[PBEsol on rescaled r2SCAN geometries] an extra F atom in amorphous Ta50N32O18, in one cell, at the most stable site, with nearby atoms Ta 2.13, Ta 2.14, N 2.46 Å away, without zero-point energy (remark: not checked against measurements; a cell of the glass isn't fully settled; a learned potential made the glass): ΔE_sol per atom from F2(g) at the lowest-energy site = -4.61 eV
[RPBE on rescaled r2SCAN geometries] single C atom inserted into amorphous W64B20N16, in one cell, at the most stable site, with nearby atoms B 1.63, W 2.22, W 2.23, W 2.28, W 2.32, W 2.33, W 2.33 Å away, without zero-point energy (remark: not checked against measurements; a site's energy may be too low, if the glass itself settled; a most stable site has a host atom moved to another place, and a lower one may have been missed; a learned potential made the glass): solution energy at the most stable site per atom, relative to diamond = -0.29 eV
[r2SCAN] single O atom inserted into amorphous Ru46W28N26, not ZPE-corrected, mean across cells (remark: not checked against measurements; a site's energy may be too low, if the glass itself settled; a most stable site has a host atom moved to another place, and a lower one may have been missed; the glass itself settled at a site, which makes this unsure; a learned potential made the glass): solution energy per atom at the most stable site relative to triplet O2 gas = -2.34 eV